Calculated properties

| Compound | Space group | Case | Theory | Remark | Result |
|---|---|---|---|---|---|
| As-doped ZnTe (10^19.95 cm⁻³) grown at 1000 °C with an anion share of 0.15 | - | - | Our DFT code (r2SCAN) | - | log10 of the hole concentration in cm⁻³ 19.95; acceptor ionization energy EA 0.0447 eV; log₁₀ of the charge carried by compensating defects in e per cm³ 15.87; supersaturation of the dopant -0.339 eV |
| RbSrCl3 | Pnma, No. 62 | - | r2SCAN+rVV10 | - | V/N 32.6 Å³/atom |
| Pd2B | Pnnm | (101) surface | PBE | - | γ_surf 1.50 J/m^2 |
| CsRbSc2O4 | Pmma | - | r2SCAN+rVV10 | - | crystallographic density Dx 5.08 g/cc; energy relative to competing phases 40 meV per atom; atomisation energy per atom 5.62 eV atom⁻¹ |
| SnEt3(NEt2), 300 °C | - | - | B3LYP-D3(BJ) saddle energies with OrbMol vibrations in transition-state theory and a hole-coating simulation | - | log₁₀ of the saturation dose for coating the hole, in Pa·s 1.57 |
| CaPbHg3Cl12 | C2, No. 5 | - | HSE06+D3 | - | calculated VBM–CBM gap 2.51 eV |
| ZnIn2Te2O10 | P42/mnm, No. 136 | - | HSE06+D3 | - | V/N 11.6 Å³/atom |
| Ca3OsC | Pmmm, No. 47 | (1 0 2) surface | r2SCAN+rVV10 | perhaps lowered by a distortion | γ_surf 0.58 J/m^2 |
| Tb3TlC | Pm-3m | (100) surface | RPBE | - | energy of hydrogen adsorption with the revised Perdew–Burke–Ernzerhof (RPBE) functional -0.76 eV; energy of nitrogen adsorption with the revised Perdew–Burke–Ernzerhof (RPBE) functional -1.49 eV; ΔE_H* − ΔE_N* (RPBE) 0.73 eV |
| LuIn3 | Pm-3m | (111) surface | PBE | - | γ_surf 0.60 J/m^2 |
| K3Cu3SeS2 | Cmcm, No. 63 | - | r2SCAN+rVV10 | - | crystallographic density Dx 3.80 g/cc; energy relative to competing phases 20 meV per atom; atomisation energy per atom 3.50 eV atom⁻¹ |
| matlockite-type bismuth oxychloride | - | - | r2SCAN+D4 | - | CBM effective mass 0.37 m_e |
| DyIrSi | Pnma, No. 62 | (2 0 1) surface | r²SCAN | - | work function 3.59 eV |
| PrFe2Si2 | I4/mmm, No. 139 | - | r²SCAN | 4f moments left out | magnetic moment 1.02 μB per atom |
| crystal of GeO2 with gallium doping of 10^18.5 per cm³, thermally annealed at 1025 °C following 1300 °C growth at anion share 1 under hydrogen at 10^−3 bar | - | - | VASP (PBEsol with hybrid band edges) | hydrogen from H2 or its compound with the anion, whichever gives it the lower chemical potential | acceptor ionization energy EA 0.178 eV |
| Al2O3: α-Al2O3 with 1 C and 1 H added, and 1 Al and 2 O removed, in charge state +2, structure 6dd3cc | - | - | Our DFT code (PBEsol) | - | energy relative to the initial configuration -0.52 eV |